DFT results

AlN(0001), with NH2 on three in four of the top Al atoms and NH3 on the rest, one impact of a neutral 50 eV Ar atom, incident along the normal, on a line that passes 0.88 Å from H 0.5 Å above the top and 0.77 Å from H 0.3 Å above the top, slab at 0 K by r²SCAN molecular dynamics (remark: not checked against measurements; a longer run might end differently; one trajectory, not a mean) → N_broken, slab bonds still broken between remaining atoms after relaxing 3, post-relaxation number of new bonds between the remaining slab atoms 8